{"formula": "monoclinic Nb9Ta2", "sg": "No. 12", "case": "(001) slab, d_slab = 18.6 Å", "xc": "HSEsol", "theoretical bandgap [eV]": 0.00}